formula, symmetry, case, theory, remark, result, experiment
tetragonal YLa₂Sb₂, P4/mbm, -, r2SCAN, -, a-axis length 8.476 Å; lattice constant c 4.440 Å, -
MnPd5Ga, P4/mmm, "Ag substituting for Pd (12-fold site), 1 in 20", PBEsol, -, a-axis length 3.943 Å; lattice constant c 6.818 Å; average nearest-neighbor distance at the 12-coordinate dopant site 2.767 Å; per-atom volume change ΔV/V_0 0.481 %, -
tetragonal PdPtCa₂, P4/mmm, "Zn_Pd, 1 in 8", r2SCAN, -, a-axis length 4.921 Å; lattice constant c 3.524 Å; average nearest-neighbor distance at the 8-coordinate dopant site 3.082 Å; per-atom volume change ΔV/V_0 0.758 %, -
monoclinic MoW₂TaSe₈, Cm, "Te_Se (site 8 of 8), 3.12% Te", r2SCAN+D3(BJ), -, a-axis length 26.65 Å; b-axis length 3.346 Å; lattice constant c 5.798 Å; average nearest-neighbor distance at the 3-coordinate dopant site 2.739 Å; per-atom volume change ΔV/V_0 0.905 %, -
trigonal Ni₂Co₅Ge₄, P3m1, -, r2SCAN, -, a-axis length 3.958 Å; lattice constant c 9.898 Å, -
monoclinic WNbS₃Se, Pm, -, r2SCAN+D3(BJ), -, a-axis length 5.706 Å; b-axis length 3.290 Å; lattice constant c 6.443 Å, -
cubic FeV₃, Pm3̄n, "Zn_Fe, 1 in 8", r2SCAN, -, a-axis length 4.631 Å; average nearest-neighbor distance at the 12-coordinate dopant site 2.644 Å; per-atom volume change ΔV/V_0 1.034 %, -
Lu2Zr2O7, C2/m, -, HSE06, -, a-axis length 6.825 Å; b-axis length 9.374 Å; lattice constant c 5.541 Å; crystal density 6.135 g cm⁻³; ⟨d_NN⟩ 2.011 Å; conventional-cell β 100.3 °, -
hexagonal PtSc₆Te₂, P6̄2m, -, r2SCAN, -, a-axis length 7.792 Å; lattice constant c 3.804 Å; crystal density 5.978 g cm⁻³; ⟨d_NN⟩ 2.883 Å; shortest interatomic distance 2.696 Å, -
tetragonal ordered Si₀.₅Ge₀.₅, P4₁22, -, PBEsol, -, a-axis length 5.542 Å; lattice constant c 5.544 Å; crystal density 3.928 g cm⁻³; ⟨d_NN⟩ 2.383 Å; d_min (non-H atoms only) 2.366 Å, -
tetragonal Fe₂GdB₂, I4/mmm, -, PBEsol, -, a-axis length 3.579 Å; lattice constant c 9.411 Å, "a = 3.558, c = 9.507 Å (CeAl2Ga2 type)"
cubic Cu₂Ti, Fd3̄m, "Sc_Ti, 1 in 8", r2SCAN, -, a-axis length 6.899 Å; average nearest-neighbor distance at the 16-coordinate dopant site 2.924 Å; per-atom volume change ΔV/V_0 1.405 %, -
tetragonal Cd₅MgTe₆, P4̄m2, "Se_Te (site 1 of 3), 1 in 12", r2SCAN, -, a-axis length 4.607 Å; lattice constant c 19.47 Å; average nearest-neighbor distance at the 4-coordinate dopant site 2.690 Å; per-atom volume change ΔV/V_0 -1.616 %, -
Cs2IrClBr5, I4mm, -, r2SCAN, -, a-axis length 7.444 Å; lattice constant c 11.00 Å, -
Ti4NbC4, I4/m, "N substituting for C, 1 in 16", r2SCAN, -, a-axis length 6.924 Å; lattice constant c 4.294 Å; average nearest-neighbor distance at the 6-coordinate dopant site 2.152 Å; per-atom volume change ΔV/V_0 -0.471 %, -
monoclinic ordered Hf₀.₇₅Zr₀.₂₅Se₁.₂₅Te₀.₇₅, Cm, "P_Se (site 5 of 5), 10% P", rVV10, -, a-axis length 26.52 Å; b-axis length 3.850 Å; lattice constant c 6.718 Å; average nearest-neighbor distance at the 3-coordinate dopant site 2.546 Å; per-atom volume change ΔV/V_0 -1.627 %, -
monoclinic ordered In₀.₇₅Al₀.₂₅P₀.₆₂₅Sb₀.₃₇₅, Pm, "Cd_In (site 5 of 6), 1 in 12", r2SCAN, -, a-axis length 7.390 Å; b-axis length 4.217 Å; lattice constant c 14.29 Å; average nearest-neighbor distance at the 4-coordinate dopant site 2.605 Å; per-atom volume change ΔV/V_0 -0.627 %, -
triclinic W₂Sc₂C₃, P1̄, -, r2SCAN, -, a-axis length 3.183 Å; b-axis length 5.454 Å; lattice constant c 5.709 Å, -
tetragonal NiRhMg₄, P4/mmm, -, r2SCAN, -, a-axis length 3.136 Å; lattice constant c 10.20 Å; crystal density 4.287 g cm⁻³; ⟨d_NN⟩ 2.649 Å; shortest interatomic distance 2.645 Å, -
BaAg2Bi2, Cmme, -, PBEsol, "doubtful: the k-mesh, or the interpolation on it, may be too coarse", a-axis length 6.858 Å; b-axis length 6.885 Å, -
monoclinic InLa₃O₃, C2/m, -, r2SCAN, -, a-axis length 14.90 Å; b-axis length 4.024 Å; lattice constant c 12.62 Å, -
L12 Pt₃Mn, Pm3̄m, "Nb_Pt, 1 in 24", r2SCAN, -, a-axis length 3.919 Å; average nearest-neighbor distance at the 12-coordinate dopant site 2.769 Å; per-atom volume change ΔV/V_0 0.899 %, -
monoclinic Al₄MgO₇, C2/c, -, r2SCAN, -, a-axis length 12.33 Å; b-axis length 8.648 Å; lattice constant c 5.272 Å, -
triclinic ordered Hf₀.₂₅Zr₀.₇₅SSe, P1, "Sb_S (site 2 of 4), 1 in 8", r2SCAN+D3(BJ), -, a-axis length 3.731 Å; b-axis length 6.403 Å; lattice constant c 12.84 Å; average nearest-neighbor distance at the 3-coordinate dopant site 2.951 Å; per-atom volume change ΔV/V_0 1.262 %, -